At the r2SCAN+SOC level, electrons as charge carriers in cesium tetraperoxotantalate(V) (I-42m, #121) shows a thermopower at room temperature for a doping level of 1e+18 cm⁻³ of -591 μV K⁻¹, a thermopower at room temperature for a doping level of 1e+19 cm⁻³ of -393 μV K⁻¹, a thermopower at room temperature for a doping level of 1e+20 cm⁻³ of -206 μV K⁻¹ and a thermopower at room temperature for a doping level of 1e+21 cm⁻³ of -69 μV K⁻¹.